Formula; Case; Method; Remark; Mean F-Sn ICOHP (added F bonded to 2 Sn) [eV]; Mean F-Sn bond order ICOBI (added F bonded to 2 Sn)
F-substituted rutile SnO₂(110) (initially bare, 1.6 O/nm² replaced, 2 F per O); 1.29 nm² surface cell; r2SCAN+rVV10; "from a provisional projection; sensitive to the slab's thickness"; -3.64; 0.33